Compound  Case  Method  Remark  Result
In-Ga-Zn oxide (amorphous, 3:2:1 metal atomic ratio)  O atom (bonded to 2 In and 2 Ga; 3.00 Å from the defect) at an O vacancy (charge +2; the missing O was bonded to 1 In and 2 Ga; nearest metals In at 2.2 Å, Ga at 2.4 Å, Ga at 3.2 Å, In at 3.7 Å and Ga at 3.8 Å)  DFT-r2SCAN  not checked against measurements; a learned potential made the glass; without the cell's charged background, about 0.2 eV higher per unit of positive charge; with the core hole its sign may differ  O 1s XPS binding energy shift (initial-state approximation) referenced to the mean of all O sites in the defect-free film 0.11 eV; initial-state O 1s core-level binding energy shift relative to the same atom in the defect-free structure 0.26 eV
amorphous In-Zn-O with In:Zn = 1:2  O atom (neighbours Zn at 2.00 Å (which has 4 O), In at 2.13 Å (5 O), In at 2.19 Å (6 O), In at 2.20 Å (5 O)), melt-quench model no. 4, without defects  DFT-r2SCAN  not checked against measurements; a learned potential made the glass  O 1s XPS binding energy shift (initial-state approximation) referenced to the mean of all O sites in the defect-free film 0.24 eV
In-Ga-Zn oxide (amorphous, 5:1:6 metal atomic ratio)  O atom (bonded to 1 In, 1 Ga and 2 Zn; 3.39 Å from the defect) at an O vacancy (charge 0; the missing O was bonded to 4 Zn; nearest metals Zn at 1.6 Å, Zn at 1.6 Å, Zn at 1.7 Å, Zn at 2.1 Å and Ga at 3.5 Å)  DFT-r2SCAN  not checked against measurements; a learned potential made the glass; with the core hole its sign may differ  O 1s XPS binding energy shift (initial-state approximation) referenced to the mean of all O sites in the defect-free film -0.27 eV; initial-state O 1s core-level binding energy shift relative to the same atom in the defect-free structure -0.13 eV
In-Ga-Zn oxide (amorphous, 1:3:6 metal atomic ratio)  O atom (bonded to 1 Ga and 3 Zn; 3.12 Å from the defect) at an O vacancy (charge 0; the missing O was bonded to 1 In, 1 Ga and 2 Zn; nearest metals Zn at 1.6 Å, Zn at 1.7 Å, In at 2.2 Å, Ga at 2.4 Å and Zn at 2.8 Å)  DFT-r2SCAN  not checked against measurements; a learned potential made the glass; with the core hole its sign may differ  O 1s XPS binding energy shift (initial-state approximation) referenced to the mean of all O sites in the defect-free film 0.27 eV; initial-state O 1s core-level binding energy shift relative to the same atom in the defect-free structure -0.04 eV
amorphous Ga-Zn-O with Ga:Zn = 1:5  O atom (bonded to 4 Zn; 3.67 Å from the defect) at interstitial H (charge -1; as H on metal; nearest metals Zn at 1.6 Å, Zn at 1.8 Å, Zn at 3.1 Å, Zn at 3.2 Å and Ga at 3.3 Å)  DFT-r2SCAN  not checked against measurements; a learned potential made the glass; usually not the lowest form at this charge; without the cell's charged background, about 0.2 eV higher per unit of positive charge; with the core hole its sign may differ  O 1s XPS binding energy shift (initial-state approximation) referenced to the mean of all O sites in the defect-free film -0.28 eV; initial-state O 1s core-level binding energy shift relative to the same atom in the defect-free structure -0.01 eV
In-Ga-Zn oxide (amorphous, 2:3:1 metal atomic ratio)  O atom (bonded to 4 In; 2.56 Å from the defect) at an O vacancy (charge +2; the missing O was bonded to 4 In; nearest metals In at 2.2 Å, In at 2.4 Å, In at 2.6 Å, Ga at 2.7 Å and In at 2.8 Å)  DFT-r2SCAN  not checked against measurements; a learned potential made the glass; without the cell's charged background, about 0.2 eV higher per unit of positive charge; with the core hole its sign may differ  O 1s XPS binding energy shift (initial-state approximation) referenced to the mean of all O sites in the defect-free film 0.61 eV; initial-state O 1s core-level binding energy shift relative to the same atom in the defect-free structure 0.25 eV
amorphous In-Zn-O with In:Zn = 1:5  O atom (bonded to 2 In and 2 Zn; 3.30 Å from the defect) at an O vacancy holding two H (charge 0; as two H on metals; the missing O was bonded to 4 Zn; nearest metals Zn at 1.9 Å, Zn at 1.9 Å, Zn at 2.3 Å, Zn at 2.4 Å and Zn at 3.1 Å)  DFT-r2SCAN  not checked against measurements; a learned potential made the glass; with the core hole its sign may differ  O 1s XPS binding energy shift (initial-state approximation) referenced to the mean of all O sites in the defect-free film 0.24 eV; initial-state O 1s core-level binding energy shift relative to the same atom in the defect-free structure -0.04 eV
amorphous In-Ga-Zn oxide (In:Ga:Zn = 1:2:1)  O atom (bonded to 3 In and 1 Zn; 3.13 Å from the defect) at an O vacancy with one H 3.3 Å away (charge -1; as H on metal; the missing O was bonded to 2 Ga and 1 Zn; the metals nearest to the vacant site are In at 1.5 Å, Ga at 1.8 Å, Zn at 2.1 Å, In at 3.2 Å and Ga at 3.3 Å)  DFT-r2SCAN  not checked against measurements; a learned potential made the glass; metals trap two of the electrons, and in HSE06 such forms are almost never as stable as charge +1; without the cell's charged background, about 0.2 eV higher per unit of positive charge; with the core hole its sign may differ  O 1s XPS binding energy shift (initial-state approximation) referenced to the mean of all O sites in the defect-free film -0.37 eV; initial-state O 1s core-level binding energy shift relative to the same atom in the defect-free structure -0.24 eV
amorphous In-Ga-Zn oxide (In:Ga:Zn = 3:1:2)  O atom (bonded to 1 In, 1 Ga and 1 Zn; to 2 In, 1 Ga and 1 Zn without the defect; 3.43 Å from the defect) at an O vacancy with one H 4.4 Å away (charge -1; as H on metal; the missing O was bonded to 3 In; the metals nearest to the vacant site are In at 1.5 Å, In at 2.2 Å, Ga at 2.5 Å, In at 2.7 Å and In at 3.5 Å)  DFT-r2SCAN  not checked against measurements; a learned potential made the glass; it may ionize in a larger cell; metals trap two of the electrons, and in HSE06 such forms are almost never as stable as charge +1; includes a lasting rearrangement of the glass; without the cell's charged background, about 0.2 eV higher per unit of positive charge; with the core hole its sign may differ  O 1s XPS binding energy shift (initial-state approximation) referenced to the mean of all O sites in the defect-free film 0.12 eV; initial-state O 1s core-level binding energy shift relative to the same atom in the defect-free structure -0.40 eV
amorphous In-Zn-O with In:Zn = 5:1  O atom (bonded to 3 In; to 4 In without the defect; 3.72 Å from the defect) at interstitial H (charge -1; as a hydroxyl; nearest metals In at 2.4 Å, In at 2.7 Å, In at 2.8 Å, In at 2.8 Å and Zn at 3.2 Å)  DFT-r2SCAN  not checked against measurements; a learned potential made the glass; it may ionize in a larger cell; metals trap two of the electrons, and in HSE06 such forms are almost never as stable as charge +1; includes a lasting rearrangement of the glass; without the cell's charged background, about 0.2 eV higher per unit of positive charge; with the core hole its sign may differ  O 1s XPS binding energy shift (initial-state approximation) referenced to the mean of all O sites in the defect-free film -0.16 eV; initial-state O 1s core-level binding energy shift relative to the same atom in the defect-free structure -0.34 eV
amorphous Ga-Zn-O with Ga:Zn = 1:2  O atom (bonded to 1 Ga and 3 Zn; 3.72 Å from the defect) at an O vacancy (charge +2; the missing O was bonded to 1 Ga and 2 Zn; nearest metals Zn at 1.8 Å, Ga at 1.9 Å, Zn at 2.2 Å, Ga at 3.1 Å and Zn at 3.4 Å)  DFT-r2SCAN  not checked against measurements; a learned potential made the glass; includes a lasting rearrangement of the glass; without the cell's charged background, about 0.2 eV higher per unit of positive charge; with the core hole its sign may differ  O 1s XPS binding energy shift (initial-state approximation) referenced to the mean of all O sites in the defect-free film -0.10 eV; initial-state O 1s core-level binding energy shift relative to the same atom in the defect-free structure -0.10 eV
amorphous In-Ga-O with In:Ga = 2:1  O atom (bonded to 2 In and 1 Ga; 2.45 Å from the defect) at interstitial H (charge -1; as a hydroxyl; nearest metals Ga at 2.6 Å, In at 2.7 Å, In at 2.7 Å, In at 2.8 Å and Ga at 3.0 Å)  DFT-r2SCAN  not checked against measurements; a learned potential made the glass; it may ionize in a larger cell; metals trap two of the electrons, and in HSE06 such forms are almost never as stable as charge +1; without the cell's charged background, about 0.2 eV higher per unit of positive charge; with the core hole its sign may differ  O 1s XPS binding energy shift (initial-state approximation) referenced to the mean of all O sites in the defect-free film -0.24 eV; initial-state O 1s core-level binding energy shift relative to the same atom in the defect-free structure 0.01 eV